Calculated properties

At the PBEsol+U+SOC level, N_O (6-fold site) in Na4 Np1 O5 (I4/m, No. 87) (1 out of 15) (remark: doubtful: the moment doesn't fit the electron count, so bands are partly filled on this k-mesh) shows a net magnetic moment of the simulation cell (spin only) of 3.066 μB, a maximum site-projected spin moment of 0.934 μB and a largest orbital moment magnitude on any atom of 0.833 μB.
At the hybrid DFT (HSE06) level, In_Ga (q = 0) (site 6 of 6) in ordered In0.25Ga0.75Sb (R3m, No. 160) (simulation box of 48 atoms) shows a calculated width of the largest electronic gap close to E_F of 0.393 eV and a calculated E_LUMO − E_HOMO of 0.393 eV. In the lab, undoped In0.25Ga0.75Sb (alloy, F-43m) shows a band gap of 0.5 eV (polycrystal, 300 K, electrical and optical).
According to MACE-MPA-0 (machine-learned potential), Ni2 Se3 Sn1 (P-3m1, No. 164) has a B_0 of 53 GPa.
According to DFT (r2SCAN), C substituting for O in La2Sc4Ge3O2 (I4/mmm) (1 in 6) has a unit cell dimension a of 4.354 Å, a unit-cell edge length c of 23.77 Å, a ⟨d_NN⟩ (dopant site, 4-fold coordination) of 2.184 Å and a relative change in volume per atom of 1.240 %.